DFT results

Task: estimate the r²SCAN result for Co₄ErB (P6/mmm).
Answer: avg. Bader vol. (Er) 14.3 Å³, avg. Bader vol. (Co) 12.5 Å³ and avg. Bader vol. (B) 8.2 Å³

Task: estimate the r²SCAN+rVV10 result for TlErMgBr6 (P-31c).
Answer: avg. Bader vol. (Tl) 32.8 Å³, avg. Bader vol. (Er) 15.1 Å³, avg. Bader vol. (Mg) 6.0 Å³ and avg. Bader vol. (Br) 40.1 Å³

Q: What does r²SCAN+rVV10 give for PtAg₂Br₄ (Cmce)?
A: The avg. Bader vol. (Ag) is 20.3 Å³, the avg. Bader vol. (Pt) is 21.6 Å³ and the avg. Bader vol. (Br) is 29.8 Å³.

Q: What does r²SCAN give for Cu₃Rh₂Sr₂ (C2/m)?
A: The avg. Bader vol. (Sr) is 19.6 Å³, the avg. Bader vol. (Rh) is 22.9 Å³ and the avg. Bader vol. (Cu) is 17.9 Å³.

Task: estimate the r²SCAN result for Al₃Au₂Sr₂ (C2/m).
Answer: avg. Bader vol. (Sr) 20.6 Å³, avg. Bader vol. (Au) 35.9 Å³ and avg. Bader vol. (Al) 16.8 Å³

Q: What does r²SCAN give for YCuS2 (P2/m)?
A: The avg. Bader vol. (Y) is 14.1 Å³, the avg. Bader vol. (Cu) is 13.7 Å³ and the avg. Bader vol. (S) is 27.0 Å³.

Q: What does r²SCAN give for SnBa₂F₈ (C2/m)?
A: The avg. Bader vol. (Ba) is 24.6 Å³, the avg. Bader vol. (Sn) is 9.3 Å³ and the avg. Bader vol. (F) is 16.9 Å³.

Q: What does r²SCAN give for HfBa₄N₄ (P-1)?
A: The avg. Bader vol. (Ba) is 26.8 Å³, the avg. Bader vol. (Hf) is 13.9 Å³ and the avg. Bader vol. (N) is 20.0 Å³.

Q: What does r²SCAN+rVV10 give for Ba2PdNpS6 (C2/m)?
A: The avg. Bader vol. (Ba) is 26.7 Å³, the avg. Bader vol. (Pd) is 13.8 Å³, the avg. Bader vol. (Np) is 18.2 Å³ and the avg. Bader vol. (S) is 26.6 Å³.

Q: What does r²SCAN give for LiY3Si2O8F2 (C2/c)?
A: The avg. Bader vol. (Li) is 3.6 Å³, the avg. Bader vol. (Y) is 12.0 Å³, the avg. Bader vol. (Si) is 2.8 Å³, the avg. Bader vol. (O) is 14.6 Å³ and the avg. Bader vol. (F) is 13.5 Å³.

Q: What does r²SCAN+U give for SrCaCu(PO4)2 (P-1)?
A: The avg. Bader vol. (Sr) is 17.1 Å³, the avg. Bader vol. (Ca) is 11.7 Å³, the avg. Bader vol. (Cu) is 9.9 Å³, the avg. Bader vol. (P) is 2.8 Å³ and the avg. Bader vol. (O) is 14.8 Å³.

Task: estimate the r²SCAN+U result for Cs3UI6 (P42/m).
Answer: avg. Bader vol. (Cs) 42.4 Å³, avg. Bader vol. (U) 24.2 Å³ and avg. Bader vol. (I) 57.1 Å³